First-principles data

Formula & Symmetry & Case & Method & Remark & Result \\
\hline
single gas-phase pair of neutral Se and Sn atoms & - & lowest potential curve found, separated-atom asymptote set to zero & scalar-relativistic LDA & not checked against measurements & two-body interaction energy at 1.3 Å separation 48.03 eV; two-body interaction energy at 1.4 Å separation 29.91 eV; two-body interaction energy at 1.5 Å separation 17.66 eV; two-body interaction energy at 1.6 Å separation 9.309 eV; two-body interaction energy at 1.8 Å separation -0.174 eV; two-body interaction energy at 2 Å separation -4.231 eV \\
pristine W(110) & - & reaction [C5H7O2]* + Hf(NMe2)4 → NMe2* + [C5H7O2]Hf(NMe2)3* (Hf(NMe2)4 = tetrakis(dimethylamido)hafnium) at a full inhibitor layer of acetylacetone (enol) (bound by Hacac → C5H7O2* + ½ H2; 2.7 per nm²), lateral cell area: 1.48 nm² & rev-vdW-DF2//r²SCAN+rVV10 & not checked against measurements; from a constrained structure, not a true saddle & TS energy relative to separated reactants 2.59 eV; E_TS − E_IS, with the adsorbed state as initial state (IS) 3.23 eV \\
amorphous-phase Si4O5N2 & - & one HF molecule, min.-energy site, 1 cell, d(center–nearest atom) = 2.69 Å in pristine glass, min. contact d(H···N) = 1.73 Å & r²SCAN+rVV10 & not checked against measurements; a learned potential made the glass; for the intact gas, which may also react with the glass & solution energy E_sol (gas-phase reference, negative = bound) -0.59 eV; ZPE term in the dissolution energy 0.07 eV \\
gas-phase reaction Ta(NtBu)(NEt2)3 + SiH4 → Ta(NtBu)H(NEt2)2 + SiH3(NEt2) & - & - & ωB97M-V//PBE0-D3(BJ) & not checked against measurements & ΔH(298 K) of reaction 49.7 kJ/mol; Δ_rG (298 K, 1 bar) 35 kJ/mol; Δ_rG (500 K, 1 bar) 23 kJ/mol; Δ_rG (700 K, 1 bar) 11 kJ/mol \\
indium gallium zinc oxide & P2/m, monoclinic & O–H complex (O_i–H_i), Ga and Zn ordered in rows, charge -1, atom: O with 2 Ga at 1.80 to 1.99 Å and 2 Zn at 2.13 to 2.20 Å, 2.3 Å from the defect & HSE06 ΔSCF on r²SCAN geometries & such values missed their lab check & O 1s XPS chemical shift vs. the equivalent site in the defect-free crystal -1.29 eV; O 1s BE shift referenced to the mean over O sites in the pristine host -1.02 eV \\
gas-phase protolysis Ni(CH2CHCH2)Cp + N2H4 → Ni(CH2CHCH2)(NH2NH) + CpH & - & - & transition-state theory with Eckart tunneling on r²SCAN-D4//ωB97X-D3(BJ) & the same calculation in ωB97M-V missed its lab check on rates & log10(k_∞/cm³ molecule⁻¹ s⁻¹) at 100 °C -26.5; log10(k_∞/cm³ molecule⁻¹ s⁻¹) at 200 °C -23.9; log10(k_∞/cm³ molecule⁻¹ s⁻¹) at 300 °C -22.2; log10(k_∞/cm³ molecule⁻¹ s⁻¹) at 400 °C -20.9 \\
isolated Al atom on 2×1-reconstructed Si(100) with each dimer atom capped by one Cl & - & - & HSE06//r²SCAN+rVV10 & the same calculation in r2SCAN+rVV10 missed its lab check on barriers; a lower site between the capping atoms may have been missed; may depend on the cell and k-mesh & minimum activation energy for surface diffusion by hopping 0.274 eV \\
I substituting for one Nb atom at a depth of 0.7 Å in Si-terminated NbSi2(10-12) & - & off-site relaxation of I & r²SCAN+rVV10 on rescaled rev-vdW-DF2 geometries & the same calculation in rev-vdW-DF2 missed its lab check on pure metals; a host atom moved far off its site; reference state: a host atom moved far off its site & E_seg (vs. equivalent site 4.1 Å deep, negative when this site is preferred) -6.09 eV \\